DFT results

ZrS<sub>2</sub>Br<sub>2</sub>, Sb on the S site (site 1 of 2) in a sheet, 25% Sb substitution by BEEF-vdW → total spin moment per cell 1 Bohr magnetons, maximum site-projected spin moment 0.189 Bohr magnetons
palladium indium sulfide Pd<sub>2</sub>InS<sub>3</sub> [P-3m1], Pb on the In site, 1 in every 6 substituted by r2SCAN+rVV10 → substitutional energy 0.4 eV
intermetallic Ca<sub>2</sub>PdPt<sub>5</sub>Al<sub>4</sub> [Cmmm] by TPSS → computed band gap E<sub>g</sub> 0.0 eV
intermetallic PdNi<sub>4</sub> [I4/mmm] by PBEsol (remark: without LO-TO splitting) → highest Γ-point phonon frequency 284 cm-1
ordered Mg<sub>0.2</sub>Cd<sub>0.8</sub>O [I-4] by SevenNet-l3i5 (machine-learned potential) → compression modulus 100 GPa
Ba<sub>2</sub>TaS<sub>2</sub>Se<sub>2</sub> (001) surface [I4/mmm], 16.1 Å thick film by r2SCAN → workfunction 3.2 eV
tantalum molybdenum nitride TaMoN [Cm], B on the N site, 1 in every 12 substituted by PBEsol → lattice constant a 5.140 Å, b lattice parameter 2.962 Å, lattice constant c 5.242 Å, mean dopant-site bond length (CN = 6) 2.165 Å, relative change in mean atomic volume 0.857 %
RhAsTe, (001)-oriented slab, thickness ≈ 12 Å, Sb substituted for the outermost As by HSE06 → computed band gap E<sub>g</sub> 0.6 eV
intermetallic Nb<sub>3</sub>Ru (100) surface [Immm], 9.6 Å thick film by r2SCAN → workfunction 4.0 eV
intermetallic CoCu<sub>2</sub>Al (010) surface [C2/m], 4.0 Å thick film by PBEsol (remark: doubtful) → computed band gap E<sub>g</sub> 0.0 eV
copper zirconium antimonide CuZr<sub>2</sub>Sb<sub>3</sub> [P-4m2], Ge on the Sb site (8-fold site), 1 in every 12 substituted by PBEsol → substitutional energy 0.7 eV
lead titanium oxide Pb<sub>2</sub>Ti<sub>3</sub>O<sub>8</sub> [C2/m], (110) surface, 16.0 Å thick film by r2SCAN → surface energy σ 0.6 J m-2
MgZn<sub>2</sub>SeTe<sub>2</sub> [P3m1], neutral Zn on the Te site (next to 3 Mg and 1 Zn), 24-atom host supercell by optPBE-vdW → computed maximum bandgap in the neighbourhood of the Fermi energy 0.420 eV, computed HOMO-LUMO gap 0.000 eV
potassium silver carbide KAgC<sub>2</sub> [P4/mmm], neutral vacancy on the Ag sublattice, 32-atom supercell, referenced to the pure elements by r2SCAN+D3(BJ) → formation enthalpy 3.2 eV
intermetallic Y<sub>2</sub>RhGa<sub>3</sub>, (10-10)-oriented slab, around 14 Å in thickness, indices relative to the ordered structure's axes, outermost Ga exchanged for Pb by PBEsol → workfunction 3.2 eV
strontium palladium silicide SrPd<sub>4</sub>Si [Pmma], neutral Sr self-interstitial, 24-atom supercell, referenced to the pure elements by PBEsol → formation enthalpy 1.7 eV
ZnTiNb2O8 [P2], neutral Ti-on-Nb antisite (6-fold site), 24-atom cell by PBEsol → total spin moment per cell 1 Bohr magnetons, maximum site-projected spin moment 0.376 Bohr magnetons
LaIrGe2, (001) film, about 9 Å thick by r2SCAN → workfunction 4.0 eV
magnesium cadmium zinc telluride Mg<sub>2</sub>CdZnTe<sub>4</sub> [R3m], (11-20) surface, 11.2 Å thick film by HSE06 → computed lowest direct bandgap 2.704 eV
barium nickel tin antimonide BaNi<sub>2</sub>SnSb [P4/nmm], (100) surface, 9.0 Å thick film by r2SCAN → workfunction 3.7 eV
Cu<sub>2</sub>GeSTe<sub>2</sub> (100) surface [Imm2], 4.2 Å thick film by PBEsol → electron affinity (EA) 4.0 eV
Hf2ZrSiC4 [P3m1], (11-20) surface, 5.2 Å film by HSE06 → ionization potential (IP) 3.9 eV
Ba2MgAu6Si [R-3m], Ag substituting for Au, 1 in 18 by PBEsol → substitutional energy 0.6 eV
intermetallic SrMgLaIn [F-43m], neutral vacancy on the La sublattice, 32-atom supercell, referenced to the pure elements by PBEsol → formation enthalpy 1.5 eV
GaAl2AsSb2 [Cm], neutral Al vacancy (next to 1 As and 3 Sb), 36-atom cell by r2SCAN → average outward movement of the atoms coordinating the defect site -0.200 Å, displacement d<sub>max</sub> of the most displaced host atom 0.272 Å
intermetallic Sr<sub>4</sub>AgAu<sub>3</sub>Bi<sub>4</sub> [P-43m] by r2SCAN+rVV10 → computed band gap E<sub>g</sub> 0.0 eV
palladium copper germanide Pd<sub>6</sub>Cu<sub>5</sub>Ge [Cmmm] by r2SCAN → lattice constant a 4.234 Å, b lattice parameter 12.71 Å, lattice constant c 5.964 Å, ρ 10.65 g/cm^3, average distance from each atom to its closest neighbor 2.560 Å, shortest interatomic distance d<sub>min</sub> 2.545 Å
AsP [P3m1] by v2-sregTM → DOS within ~0.2 eV of E<sub>F</sub> 0.133 states/eV per atom
zinc tin trioxide (010) surface [Pnc2], 11.7 Å thick film by r2SCAN → surface energy σ 1.3 J m-2
Ag<sub>2</sub>In<sub>2</sub>Te<sub>3</sub>S [C2] by PET-MAD-S 1.6 (machine-learned potential) → G<sub>VRH</sub> 12.95 GPa, polycrystalline Young's modulus (Hill) 35.20 GPa, maximum zone-centre phonon frequency ω<sub>max</sub> of the modelled cell 282.2 cm-1, mixing energy relative to AgInTe<sub>2</sub> and AgInS<sub>2</sub> in the I-42d structure 13.79 meV per atom, ν<sub>VRH</sub> 0.359, polycrystalline P-wave velocity 3.216 km/s
cadmium mercury zinc telluride CdHgZn<sub>2</sub>Te<sub>4</sub> [Pmm2], neutral Zn on the Cd site, 32-atom host supercell by DD-RSH-CAM → computed maximum bandgap in the neighbourhood of the Fermi energy 1.508 eV, computed HOMO-LUMO gap 1.508 eV
intermetallic Ag<sub>9</sub>In<sub>2</sub>Bi [P4/mmm], neutral In self-interstitial, 24-atom host supercell by r2SCAN → displacement d<sub>max</sub> of the most displaced host atom 1.256 Å